Calculated properties

According to MEAM (force field), B2 CoFe in Pm-3m, #221 (+2% biaxial strain in the (001) plane) (remark: without LO-TO splitting) has a top zone-centre optical mode of 281 cm⁻¹.
According to r²SCAN, fluorite-type cobalt disilicide (-3% biaxial strain in the (001) plane, other dimensions held) has a calculated E_gap of 0.0 eV.